Computed values

With HSE06, we obtain for CuAgAl2O4 (I-4) a cell volume per atom of 11.9 Å³ per atom.